{"formula": "cubic OsAl", "sg": "Pm-3m", "xc": "a learned potential, quasi-harmonic to first order, on a structure that the potential relaxed and DFT didn't", "direction-averaged linear CTE at 300 K (MLIP) [×10⁻⁶ K⁻¹]": 7.2, "mean α_L (ML potential, 300–1000 K) [×10⁻⁶ K⁻¹]": 7.8, "Grüneisen γ (300 K, ML potential)": 1.92, "constant-volume temperature derivative of pressure at 300 K from a machine-learned force field [MPa/K]": 5.27, "lattice thermal expansion coefficient (1/a)(da/dT) at 300 K with an ML potential [×10⁻⁶ K⁻¹]": 7.2, "b-axis CTE at 300 K (ML potential) [×10⁻⁶ K⁻¹]": 7.2}
{"formula": "hexagonal Ba2SrCr2MoO9", "sg": "P6_3/mmc", "xc": "a learned potential, quasi-harmonic to first order, on a structure that the potential relaxed and DFT didn't", "direction-averaged linear CTE at 300 K (MLIP) [×10⁻⁶ K⁻¹]": 9.7, "mean α_L (ML potential, 300–1000 K) [×10⁻⁶ K⁻¹]": 11.0, "Grüneisen γ (300 K, ML potential)": 1.63, "constant-volume temperature derivative of pressure at 300 K from a machine-learned force field [MPa/K]": 4.19, "lattice thermal expansion coefficient (1/a)(da/dT) at 300 K with an ML potential [×10⁻⁶ K⁻¹]": 10.3, "b-axis CTE at 300 K (ML potential) [×10⁻⁶ K⁻¹]": 10.3}
{"formula": "orthorhombic HfVCo", "sg": "Imma", "xc": "a learned potential, quasi-harmonic to first order, on a structure that the potential relaxed and DFT didn't", "direction-averaged linear CTE at 300 K (MLIP) [×10⁻⁶ K⁻¹]": 8.0, "mean α_L (ML potential, 300–1000 K) [×10⁻⁶ K⁻¹]": 8.4, "Grüneisen γ (300 K, ML potential)": 1.52, "constant-volume temperature derivative of pressure at 300 K from a machine-learned force field [MPa/K]": 3.96, "lattice thermal expansion coefficient (1/a)(da/dT) at 300 K with an ML potential [×10⁻⁶ K⁻¹]": 6.2, "b-axis CTE at 300 K (ML potential) [×10⁻⁶ K⁻¹]": 8.8}